{"formula": "gas-phase reaction IrO2 → Ir + O2", "xc": "PBE0-D3(BJ)", "remark": "not checked against measurements; spin-orbit coupling is treated only roughly", "enthalpy of reaction at 298 K [kJ/mol]": 428.7, "reaction entropy ΔS at T = 298 K and p = 1 bar [J/(mol K)]": 120}
{"formula": "the gas-phase reaction Ru(C2H5)Cp(CO) + Si(NH2)4 → RuH(NHSi(NH2)3)(C2H5)Cp(CO)", "case": "second reactant: a molecular model of an amino group; surface modeled: silicon nitride", "xc": "r2SCAN-D4//ωB97X-D3(BJ)", "remark": "not checked against measurements; a species has a lower, rearranged form", "ΔH_rxn at 298 K [kJ/mol]": 51.2}